DFT results

Crystal	Symmetry	System	Method	Lowest optical phonon at the zone centre (negative if imaginary) [cm⁻¹]
MoB2	P63/mmc	-	PET-OMat-S (machine-learned potential)	116.8
hafnium ditelluride	-	two-dimensional crystal	MACE-MPA-0 (machine-learned potential)	96.11